Calculated properties

Calculations on the band of the antisymmetric Si-C stretch of CH3 bonded to Si (mixed with the rock of CH3 bonded to Si; 2 modes per cell) at the reacting site before the step O-SiMe3* + AlCl3 → O-AlCl2* + SiMe3Cl (earlier: SiMe3(NMe2) binds at O-H and loses NMe2 as HNMe2) on (101)-oriented alpha-cristobalite SiO2 with 4.9 Q3 Si-OH surface sites per nm² (1.6 nm² cell) with rev-vdW-DF2 (remark: such values missed their lab check in r2SCAN+rVV10; less sure, as it couples to atoms that were held) yield an intensity-weighted average harmonic wavenumber of 676 cm⁻¹.